Calculated properties

At the HSE06 ΔSCF on r2SCAN geometries level, an O atom (of a hydroxyl; neighbours Ga at 2.06 Å (which has 5 O), Zn at 2.14 Å (5 O), In at 2.17 Å (6 O); H at 0.964 Å; 0.96 Å from the defect) at interstitial H (charge +1; as a hydroxyl; nearest metals Ga at 2.3 Å, In at 2.5 Å, Ga at 2.5 Å, Zn at 2.6 Å and Ga at 2.7 Å) in InGaZnO4 quenched into the amorphous state at 270 K ps⁻¹ (remark: a learned potential made the glass; without the cell's charged background, about 0.2 eV higher per unit of positive charge) shows an O 1s BE shift vs. mean O BE of the defect-free film of 1.98 eV.
At the PBEsol ΔSCF on r2SCAN geometries level, As on Si's site next to Ga on Si's site in alpha-quartz SiO2 (space group P3221) (charge 0, atom: O with 1 As at 1.65 Å and 1 Ga at 1.89 Å, 1.6 Å from the defect) (remark: such values missed their lab check) shows an EB(O 1s) − EB(O 1s, perfect crystal) of 0.08 eV.